First-principles data

With Meep, on r2SCAN+U with the gap of HSE06, we obtain for the zinc nickel oxide ZnNi9O10 [P-1, no. 2] a WGP ER (λ = 365 nm) of 0.1 dB and a wire-grid transmittance T at λ = 365 nm of 96 %. With Meep, on r2SCAN+rVV10 with the gap of HSE06, we obtain for the cesium zinc tin telluride Cs2ZnSnTe4 [I-42m, no. 121] a WGP ER (λ = 365 nm) of 7.5 dB and a wire-grid transmittance T at λ = 365 nm of 82 %. Calculations on ordered Hf0.5Zr0.5N [R-3m, no. 166] with Meep, on r2SCAN yield a WGP ER (λ = 365 nm) of 0.2 dB and a wire-grid transmittance T at λ = 365 nm of 34 %. Calculations on zirconium pentatelluride (ZrTe5) [Cmcm, no. 63] with Meep, on r2SCAN yield a WGP ER (λ = 365 nm) of 24.8 dB and a wire-grid transmittance T at λ = 365 nm of 66 %. With Meep, on PBEsol, we obtain for the manganese germanide Mn8Ge [I4/mmm, no. 139] (gap: HSE06, wavelength: 365, period: 100, width: 30, height: 150) a WGP ER (λ = 365 nm) of 35.6 dB and a wire-grid transmittance T at λ = 365 nm of 71 %. Calculations on LaSbTe [P4/nmm] (gap: HSE06, wavelength: 365, period: 100, width: 30, height: 150) with Meep, on r2SCAN yield a WGP ER (λ = 365 nm) of 30.5 dB and a wire-grid transmittance T at λ = 365 nm of 65 %. With Meep, on PBEsol, we obtain for WC-type ZrSe (gap: HSE06, wavelength: 365, period: 100, width: 30, height: 150) a WGP ER (λ = 365 nm) of 25.0 dB and a wire-grid transmittance T at λ = 365 nm of 66 %. With Meep, on r2SCAN, we obtain for Y4Ag3In [R-3m] a WGP ER (λ = 365 nm) of 22.7 dB and a wire-grid transmittance T at λ = 365 nm of 65 %. Calculations on ordered Ga0.5Al0.5Sb [R3m, no. 160] (gap: own, wavelength: 365, period: 100, width: 30, height: 150) with Meep, on r2SCAN+rVV10 yield a WGP ER (λ = 365 nm) of 45.7 dB and a wire-grid transmittance T at λ = 365 nm of 53 %. With Meep, on r2SCAN, we obtain for Zr8C4N3 [C2/m, no. 12] a WGP ER (λ = 365 nm) of 19.2 dB and a wire-grid transmittance T at λ = 365 nm of 67 %. With Meep, on r2SCAN, we obtain for intermetallic HfZrTi10 [P-6m2, no. 187] a WGP ER (λ = 365 nm) of 32.1 dB and a wire-grid transmittance T at λ = 365 nm of 67 %. Calculations on Cu3Au-type MnPt3 with Meep, on r2SCAN yield a WGP ER (λ = 365 nm) of 30.0 dB and a wire-grid transmittance T at λ = 365 nm of 70 %. Calculations on black phosphorus (P) with Meep, on r2SCAN+rVV10 yield a WGP ER (λ = 365 nm) of 24.5 dB and a wire-grid transmittance T at λ = 365 nm of 64 %. Calculations on the scandium niobium carbide ScNb4C4 [I4/m, no. 87] with Meep, on r2SCAN yield a WGP ER (λ = 365 nm) of 25.1 dB and a wire-grid transmittance T at λ = 365 nm of 66 %. With Meep, on r2SCAN, we obtain for intermetallic CaHfNi2 [Fm-3m, no. 225] a WGP ER (λ = 365 nm) of 25.4 dB and a wire-grid transmittance T at λ = 365 nm of 65 %. With Meep, on r2SCAN, we obtain for intermetallic V5Cr [Cmmm, no. 65] a WGP ER (λ = 365 nm) of 44.6 dB and a wire-grid transmittance T at λ = 365 nm of 62 %.